DFT results

PBEsol run on PdCuSi2 in P4/mmm finished: N(E) within ~0.2 eV of E_F = 0.394 states/eV per atom, direction-averaged ω_p = 8.236 eV, unscreened plasma energy in the basal plane = 8.214 eV, free-carrier plasma energy in the c direction = 8.280 eV, direction-averaged ρλ = 6.710 10⁻¹⁶ Ω m², (ρλ)_ab = 6.689 10⁻¹⁶ Ω m²
r2SCAN+D3(BJ)-ATM run on NbMoSi4 in C2/m, #12 finished: N(E) within ~0.2 eV of E_F = 0.263 states/eV per atom
r2SCAN+D3(BJ)+SOC run on La2TiNbGe2 in P-4m2, #115, under biaxial strain of +1% in the (001) plane finished: N(E) within ~0.2 eV of E_F = 0.932 states/eV per atom, E_strained − E_unstrained = 2.180 meV atom⁻¹, mean in-plane normal stress in the tension-positive convention = 1.211 GPa
TM run on TaPt2 in Immm, #71 finished: N(E) within ~0.2 eV of E_F = 0.508 states/eV per atom, mean magnitude of the group velocity on the Fermi surface = 6.216 10⁵ m/s
rMS-RPBEl run on LaCuAl2Ga in I4mm finished: N(E) within ~0.2 eV of E_F = 0.279 states/eV per atom
WC run on Sc6SiGeC2 in Fm-3m, -1.6% biaxial strain in the (001) plane finished: N(E) within ~0.2 eV of E_F = 0.459 states/eV per atom
r2SCAN run on Cu2ZnPbS4 in I-4 finished: N(E) within ~0.2 eV of E_F = 0.239 states/eV per atom
HSEsol+SOC run on NbSiC2 in P63mc finished: N(E) within ~0.2 eV of E_F = 0.325 states/eV per atom
HSE06 run on HfRu2B2 in I4/mmm, #139, under 4 GPa finished: N(E) within ~0.2 eV of E_F = 0.345 states/eV per atom
r2SCAN+D3(BJ)-ATM+SOC run on LaCu2Au in P4/mmm, on the lattice of LaPd2Au finished: N(E) within ~0.2 eV of E_F = 0.603 states/eV per atom, mean magnitude of the group velocity on the Fermi surface = 4.630 10⁵ m/s
HSE06 run on ZrS (zirconium monosulfide) in P4/nmm, #129, under biaxial strain of +1% in the (001) plane finished: N(E) within ~0.2 eV of E_F = 0.534 states/eV per atom, E_strained − E_unstrained = 2.163 meV atom⁻¹, mean in-plane normal stress in the tension-positive convention = 1.073 GPa
HSE03 run on ordered Mg0.5Cd0.5Pd in Fm-3m, #225 finished: N(E) within ~0.2 eV of E_F = 0.352 states/eV per atom, mean magnitude of the group velocity on the Fermi surface = 9.426 10⁵ m/s
PBEsol run on Nb2RuCu in P4/mmm, #123 finished: N(E) within ~0.2 eV of E_F = 0.791 states/eV per atom, mean magnitude of the group velocity on the Fermi surface = 4.920 10⁵ m/s, VRH shear modulus G = 71.97 GPa, VRH Young's modulus = 194.6 GPa, elastic stiffness c11 = 259.1 GPa, elastic stiffness c12 = 195.9 GPa
HISS run on TiVN in P4/mmm, #123 finished: N(E) within ~0.2 eV of E_F = 0.503 states/eV per atom, mean magnitude of the group velocity on the Fermi surface = 4.244 10⁵ m/s
optB88-vdW run on LaAuZn2Si in Imm2, #44 finished: N(E) within ~0.2 eV of E_F = 0.357 states/eV per atom
vdW-DF-cx run on CuO in P42/mmc finished: N(E) within ~0.2 eV of E_F = 0.548 states/eV per atom, mean magnitude of the group velocity on the Fermi surface = 2.987 10⁵ m/s